DFT results

| Compound | Space group | System | Method | Remark | Result |
|---|---|---|---|---|---|
| pristine AlN (10-10) facet | - | F atom (bonded to Si, and to Al of the surface; one of 2 alike) of intact adsorbed SiF4, coverage 1.08 per nm² | r²SCAN on r²SCAN+rVV10 geometries | at best metastable, as a reacted form is lower; less sure, as electrons probably drifted into a level that the hole pulls down | Bader charge of F (with the core hole, counting its charge) -0.09 e; adsorbate's gain of Bader electrons with the core hole (which overstates the charge transfer) 0.18 |
| amorphous Al2O3 with 7.2 F atoms/nm² | - | surface F atom (bonded to Al, and to Al of the adsorbate; 0.4 Å above the adsorbate-free surface's top heavy atom) beside intact adsorbed AlMe3, coverage 0.90 per nm² | r²SCAN on r²SCAN+rVV10 geometries | one small patch, and a learned potential made the glass; the surface is metastable, as it has a lower form; partly dissociated, with a bond stretched by over 18%; at best metastable, as a reacted form is lower; a bond of the surface opens | Bader charge of F (ground state) -0.89 e; Bader charge of F (with the core hole, counting its charge) -0.07 e |
| rutile SnO2 | P42/mnm, no. 136 | substitutional Al impurity at the Sn site next to a substitutional F impurity at the O site, charge 0, atom: F with 2 Sn at 2.17 Å, 1 Al at 2.25 Å and 5 O at 2.62 to 2.80 Å, part of the defect | DFT-r2SCAN | - | Bader charge of F (ground state) -0.81 e |
| bare (010) surface of NiSi (space group Pnma, b < a and b < c) | - | F atom (bonded to W, and to Si of the surface; F-W 2.25 Å, F-surface Si 1.68 Å) of intact adsorbed WF6, coverage 0.89 per nm² | r²SCAN on r²SCAN+rVV10 geometries | the thin slab distorts; the surface is metastable, as it has a lower form; partly dissociated, with a bond stretched by over 18%; at best metastable, as a reacted form is lower | Bader charge of F (ground state) -0.86 e; Bader charge of F (with the core hole, counting its charge) -0.11 e; adsorbate's gain of Bader electrons with the core hole (which overstates the charge transfer) 0.49 |
| single F atom inserted into amorphous Ta4N5 | - | in one cell, at the most stable site, with nearby atoms Ta 2.08, Ta 2.27, Ta 2.30 Å away | DFT-r2SCAN | a most stable site has a host atom moved to another place, and a lower one may have been missed; a learned potential made the glass | Bader charge of F -0.80 e; rough partial volume of F -0.9 Å³; largest displacement of a host atom (one of N) 1.51 Å |
| NH2/NH-terminated β-Si3N4(0001) with 6.0 NH2 nm⁻² and 6.0 NH nm⁻² | - | F atom (bonded to Hf; accepting an H bond from N; one of 2 alike) of intact adsorbed HfF4, coverage 0.67 per nm² | r²SCAN on r²SCAN+rVV10 geometries | - | Bader charge of F (ground state) -0.73 e; Bader charge of F (with the core hole, counting its charge) 0.03 e; adsorbate's gain of Bader electrons with the core hole (which overstates the charge transfer) 0.11 |
| Rh | Fm-3m, no. 225 | interstitial F atom, most stable site, F next to 4 Rh | DFT-r2SCAN | - | Bader charge of F -0.64 e; Bader volume of F 7.1 Å³ |
| bare a-InGaZnO4 | - | F atom (bonded to Ga of the surface; F-surface Ga 1.74 Å) of reacted XeF2 (split into Xe (on Zn) and 2 × F (on Ga)), coverage 0.86 per nm² | r²SCAN on r²SCAN+rVV10 geometries | one small patch, and a learned potential made the glass; other products may be lower | Bader charge of F (ground state) -0.71 e; Bader charge of F (with the core hole, counting its charge) 0.04 e; adsorbate's gain of Bader electrons with the core hole (which overstates the charge transfer) 0.22 |
| Mo(110), with half a layer of O in threefold hollows (2×1) | - | F atom (bonded to C; one of 3 alike) of intact adsorbed CF3COOH, coverage 0.89 per nm² | r²SCAN on r²SCAN+rVV10 geometries | at best metastable, as a reacted form is lower | Bader charge of F (ground state) -0.66 e; Bader charge of F (with the core hole, counting its charge) 0.05 e; adsorbate's gain of Bader electrons with the core hole (which overstates the charge transfer) 0.55 |
| OH-terminated m-HfO2(-111) (terminal OH: 2.3 nm⁻², bridging OH: 2.3 nm⁻²) | - | F atom (in FN; bonded to N) of reacted NF3 (split into FN (on O) and 2 × F (on Hf)), coverage 0.76 per nm² | r²SCAN on r²SCAN+rVV10 geometries | other products may be lower; less sure, as electrons probably drifted into a level that the hole pulls down | Bader charge of F (with the core hole, counting its charge) 0.16 e; adsorbate's gain of Bader electrons with the core hole (which overstates the charge transfer) 0.52 |
| ScAl | Pm-3m, no. 221 | interstitial F atom, most stable site, F next to 2 Al and 4 Sc | DFT-r2SCAN | - | Bader charge of F -1.04 e; Bader volume of F 10.9 Å³ |
| 4H-SiC | P63mc | Cl on C's site next to interstitial F, 4H polytype, charge +2, on the C site with 4 Si at 1.89 Å, atom: F with 3 Si at 1.82 to 2.16 Å, 1 Cl at 2.25 Å and 4 C at 2.31 to 2.35 Å, part of the defect | DFT-r2SCAN | - | Bader charge of F (ground state) -0.96 e |